First-principles data

HgMgSe2 [Pmn21]
functional: PET-OMAD-S (machine-learned potential)
bulk modulus B_0: 47 GPa

BaIO6Rh [P312]
functional: DFT-PBEsol
bulk modulus B_0: 99 GPa

La2Lu4IrTe2 [Amm2]
functional: hybrid DFT (HSE06)
bulk modulus B_0: 53 GPa

AgBr5ClCs2Cu [I4mm]
functional: SevenNet-l3i5 (machine-learned potential)
bulk modulus B_0: 14 GPa

Ti5V7 [P-3m1]
functional: PET-OMat-S (machine-learned potential)
bulk modulus B_0: 123 GPa

CaFeC [P4/nmm]
functional: DFT-PBEsol
bulk modulus B_0: 68 GPa

AlMo2 [P-3m1]
functional: EAM (force field)
bulk modulus B_0: 145 GPa

C2GaInSc4Y2 [I4/mmm]
functional: hybrid DFT (HSE06)
remark: doubtful: differences from other cells or methods may come from unequal k-meshes, smearings or other settings
bulk modulus B_0: 98 GPa

MgCd3Sn2O8 [Pm]
functional: SevenNet-l3i5 (machine-learned potential)
bulk modulus B_0: 135 GPa

AlCdSSb [R3m]
functional: DFT-PBEsol
bulk modulus B_0: 55 GPa

AgC2Rb [P4/mmm]
functional: DFT (r2SCAN)
bulk modulus B_0: 29 GPa

Al2Ga2SSe4Te [P1]
functional: PET-OMat-S+D3(BJ) (machine-learned potential)
bulk modulus B_0: 28 GPa